NbZrTa2Ge2 [#107] by HSE06 → volume 17.8 Å³ per atom
SiC [#65], +4.5% shear deformation between [010] and [100] by LDA → energy relative to the unstrained cell 1.223 meV/atom, shear stress 0.646 GPa
La2RuCuC [#123] by PBEsol → elastic constant C33 354.3 GPa, elastic constant C44 14.32 GPa, Drude plasma energy (mean over directions) 4.343 eV, Drude plasma energy (in the basal plane) 3.772 eV, Drude plasma energy (along c) 5.303 eV, resistivity times mean free path, ρλ (mean over directions) 14.75 10⁻¹⁶ Ω m²
Rh7In [#225] by vdW-DF-cx → lowest optical phonon at the zone centre (negative if imaginary) 104.5 cm⁻¹
cubic Ca2Sn, +1% uniaxial strain parallel to [001] by TM → volume 35.3 Å³ per atom
BeZnS2 [#26] by PBEsol+U (remark: without LO-TO splitting) → top optical phonon 582 cm⁻¹
Ti2TaAl [#225] by LAK → volume 17.2 Å³ per atom
NbMo7 [Cmmm] by PBEsol → density of states within about 0.2 eV of the Fermi level 0.578 states/eV per atom